| Formula | Space group | Method | Remark | ΔH_mix relative to CaP (P-62m) and CaSb (P-62m) [meV atom⁻¹] |
|---|---|---|---|---|
| Ca3Sb2P | P63, No. 173 | HSE06 hybrid DFT | doubtful: it includes the strain energy of another functional's geometry | 50.03 |
| Ca6SbP5 | P31m, No. 157 | DFT-LDA | - | 38.93 |